HSE06 gives O-site F neighboring F in an interstitial position in baddeleyite (ZrO2) (charge +1, spin 1/2, on the O site with 3 Zr at a mean 2.09 Å, about C1 symmetry, nucleus: Zr with 7 O at 2.06 to 2.27 Å, 2.16 Å from the atom with the most spin) (remark: the isotropic part is numerically unsure by about 3 MHz; the isotropic part lacks core polarization) an isotropic component of the ⁹¹Zr hyperfine tensor of 10.8 MHz.

r2SCAN on HSE06 geometries predicts that Hf-site W neighboring an O vacancy defect in ZrHfO4 (Pc, monoclinic) (polar orthorhombic phase, Hf and Zr in alternate (001) planes, charge -1, spin 1/2, on the O site with 1 Hf and 2 Zr at a mean 2.11 Å, about C1 symmetry, nucleus: Zr with 6 O at 2.02 to 2.27 Å, 3.1 Å from the atom with the most spin) (remark: hardly checked against measurements for such a metal; this charge is never the stable one; the ground state is unsure; the isotropic part is numerically unsure by about 3 MHz; the isotropic part lacks core polarization; in a test radical the isotropic part was over 25% off the all-electron value) has an isotropic component of the ⁹¹Zr hyperfine tensor of 3.06 MHz.